Si-O bond breaking by the HF/H3O⁺ pair in the water-solvated Si(CH3)(OH)2-OSi(OH)3 cluster model of a low-dielectric-constant organosilicate, associative mechanism, 3 additional explicit waters, preformed etchant complex at 1 mol/L; PBE0-D3(BJ)/SMD//B3LYP-D4 (remark: this method missed its lab check); overall free-energy barrier ΔG‡ (25 °C, largest climb from the reactants or any earlier minimum) 57.3 kJ mol⁻¹; log10 of the Eyring rate constant per bond (s⁻¹) at 25 °C and 1 M preassociated etchant 2.8
aqueous cleavage of the Si-H bond of Si(SiH3)3-H (a cluster model of silicon) by HF2⁻ with NH4⁺, associative mechanism, 3 additional explicit waters, preformed etchant complex at 1 mol/L; PBE0-D3(BJ)/SMD//B3LYP-D4 (remark: this method missed its lab check); overall free-energy barrier ΔG‡ (25 °C, largest climb from the reactants or any earlier minimum) 87.2 kJ mol⁻¹; log10 of the Eyring rate constant per bond (s⁻¹) at 25 °C and 1 M preassociated etchant -2.5
the aqueous cleavage of the Sn-O bond of Sn(OH)3-OIn(OH)2(H2O) (a cluster model of an oxide of In, Ga, Zn or Sn, such as IGZO or ITO) by H3PO4, 3 further explicit waters, etchant at 1 mol/L, an alternative to the lowest path found, a path on which the metal first binds the new group; LC-ωPBE-D3(BJ)/SMD//B3LYP-D4 (remark: this method missed its lab check; the metal has fewer neighbors than in many solids, so may react far more easily than its film; the metal may hold too few waters; ωB97M-V's barriers on metals are below measured ones; forms with a further bridge, which can be much lower, were left out); overall free-energy barrier ΔG‡ (25 °C, largest climb from the reactants or any earlier minimum) 73.4 kJ mol⁻¹
aqueous cleavage of the Ge-Si bond of GeH-Si at a corner of a ten-atom cage cut from silicon and capped with H, as on a (111) face, with Si elsewhere (a cluster model of SiGe) by F⁻, extra explicit H2O: 3, etchant: 1 mol/L, pathway: direct, no adduct; PBE0-D3(BJ)/SMD//B3LYP-D4 (remark: this method missed its lab check; ωB97M-V's barriers for Ge and SiGe are far above those from measured etch rates); overall free-energy barrier ΔG‡ (25 °C, largest climb from the reactants or any earlier minimum) 177.6 kJ mol⁻¹; per-bond log10 TST rate (rate in s⁻¹) for 1 M etchant at T = 25 °C -18.3
the aqueous cleavage of the Si-O bond of Si(OH)-O at a bridgehead of the cage Si(OSiH2O)3SiH (a cluster model of SiO2) by acid hydrolysis with H3O⁺, 3 further explicit waters, etchant at 1 mol/L, associative path; LC-ωPBE-D3(BJ)/SMD//B3LYP-D4 (remark: this method missed its lab check; probably too high, as the hydronium must stay beside the bond); overall free-energy barrier ΔG‡ (25 °C, largest climb from the reactants or any earlier minimum) 88.9 kJ mol⁻¹; per-bond log10 TST rate (rate in s⁻¹) for 1 M etchant at T = 25 °C -2.8
the aqueous cleavage of the Si-O bond of SiF3-OSiH3 (a cluster model of SiO2) by H2SO4, 3 further explicit waters, etchant at 1 mol/L, its parts already together, associative path; r2SCAN-D4/SMD//B3LYP-D4 (remark: this method missed its lab check); overall free-energy barrier ΔG‡ (25 °C, largest climb from the reactants or any earlier minimum) 62.9 kJ mol⁻¹; log10 of the Eyring rate constant per bond (s⁻¹) at 25 °C and 1 M preassociated etchant 1.8
the aqueous cleavage of the Si-C bond of Si(CH3)3-CH3 (a cluster model of a low-k organosilicate) by OH⁻, 3 further explicit waters, etchant at 1 mol/L, direct path with no adduct; r2SCAN-D4/SMD//B3LYP-D4 (remark: this method missed its lab check; B3LYP-D4 and ωB97M-V disagree, so the saddle may be misplaced); overall free-energy barrier ΔG‡ (25 °C, largest climb from the reactants or any earlier minimum) 172.6 kJ mol⁻¹; per-bond log10 TST rate (rate in s⁻¹) for 1 M etchant at T = 25 °C -17.5
the aqueous cleavage of the Si-O bond of Si(OH)-O at a corner of the prism Si6O9, on the edge between its two triangles, whose other corners bear H (a cluster model of SiO2) by OH⁻, 3 further explicit waters, etchant at 1 mol/L, associative path; ωB97M-V/SMD//B3LYP-D4 (remark: this method missed its lab check); overall free-energy barrier ΔG‡ (25 °C, largest climb from the reactants or any earlier minimum) 67.2 kJ mol⁻¹; per-bond log10 TST rate (rate in s⁻¹) for 1 M etchant at T = 25 °C 1.0; log_10 of the per-bond second-order Eyring rate constant (M⁻¹ s⁻¹) at 25 °C in the dilute limit 6.3
aqueous-phase Ge–H bond cleavage by H2O in a GeH(GeH3)2–H cluster representing germanium, 1 further explicit water, in pure water, direct path with no adduct; PBE0-D3(BJ)/SMD//B3LYP-D4 (remark: this method missed its lab check; ωB97M-V's barriers for Ge and SiGe are far above those from measured etch rates); overall free-energy barrier ΔG‡ (25 °C, largest climb from the reactants or any earlier minimum) 205.3 kJ mol⁻¹; lg(k/s⁻¹) per bond from Eyring theory in pure H2O at 25 °C -23.2
acid hydrolysis of the B–O bond in the B2O3 cluster model B(OH)2-OB(OH)2 by aqueous H3O⁺, associative pathway, 3 additional explicit waters, etchant concentration 1 mol/L; LC-ωPBE-D3(BJ)/SMD//B3LYP-D4 (remark: this method missed its lab check; probably too high, as the hydronium must stay beside the bond); overall free-energy barrier ΔG‡ (25 °C, largest climb from the reactants or any earlier minimum) 66.8 kJ mol⁻¹; per-bond log10 TST rate (rate in s⁻¹) for 1 M etchant at T = 25 °C 1.1
the aqueous cleavage of the Si-Ge bond of Si(GeH3)(OH)2-GeH3 (a cluster model of SiGe) by water, 3 further explicit waters, in pure water, associative path; DLPNO-CCSD(T)/CBS//B3LYP-D4 plus ωB97M-V/SMD solvation (remark: this method missed its lab check; ωB97M-V's barriers for Ge and SiGe are far above those from measured etch rates); overall free-energy barrier ΔG‡ (25 °C, largest climb from the reactants or any earlier minimum) 87.6 kJ mol⁻¹; lg(k/s⁻¹) per bond from Eyring theory in pure H2O at 25 °C -2.6
splitting of the Si–Si bond of the SiGe model cluster SiH2(OH)-Si(SiH3)(GeH3)2 with water as both reactant and solvent, 3 further explicit waters, in pure water, a second alternative to the lowest path found, associative path; ωB97M-V/C-PCM//B3LYP-D4 (remark: this method missed its lab check; the vibrations don't confirm a saddle); overall free-energy barrier ΔG‡ (25 °C, largest climb from the reactants or any earlier minimum) 98.6 kJ mol⁻¹
H3PO4-induced Si–O bond rupture in the HSQ model compound SiH3–OSiH3 in aqueous media, extra explicit H2O: 3, etchant: 1 mol/L, pathway: direct, no adduct; r2SCAN-D4/SMD//B3LYP-D4 (remark: this method missed its lab check; a lower path may exist); overall free-energy barrier ΔG‡ (25 °C, largest climb from the reactants or any earlier minimum) 52.3 kJ mol⁻¹; per-bond log10 TST rate (rate in s⁻¹) for 1 M etchant at T = 25 °C 3.6
the aqueous cleavage of the Si-O bond of Si(CH3)2(OH)-OSiH3 (a cluster model of a low-k organosilicate) by OH⁻, 3 further explicit waters, etchant at 1 mol/L, associative path; DLPNO-CCSD(T)/CBS//B3LYP-D4 plus ωB97M-V/SMD solvation (remark: this method missed its lab check); overall free-energy barrier ΔG‡ (25 °C, largest climb from the reactants or any earlier minimum) 67.8 kJ mol⁻¹; per-bond log10 TST rate (rate in s⁻¹) for 1 M etchant at T = 25 °C 0.9
the aqueous cleavage of the Ge-Si bond of GeH(GeH3)2-SiH3 (a cluster model of SiGe) by OH⁻, 3 further explicit waters, etchant at 1 mol/L, direct path with no adduct; ωB97M-V/SMD//B3LYP-D4 (remark: this method missed its lab check; ωB97M-V's barriers for Ge and SiGe are far above those from measured etch rates); overall free-energy barrier ΔG‡ (25 °C, largest climb from the reactants or any earlier minimum) 124.8 kJ mol⁻¹; per-bond log10 TST rate (rate in s⁻¹) for 1 M etchant at T = 25 °C -9.1; log_10 of the per-bond second-order Eyring rate constant (M⁻¹ s⁻¹) at 25 °C in the dilute limit -9.1
aqueous cleavage of the Ge-N bond of Ge(OH)3-NHGeH3 (a cluster model of germanium oxynitride) by acid hydrolysis with H3O⁺, associative pathway, 3 additional explicit waters, etchant concentration 1 mol/L; r2SCAN-D4/SMD//B3LYP-D4 (remark: this method missed its lab check); overall free-energy barrier ΔG‡ (25 °C, largest climb from the reactants or any earlier minimum) 41.4 kJ mol⁻¹; per-bond log10 TST rate (rate in s⁻¹) for 1 M etchant at T = 25 °C 5.5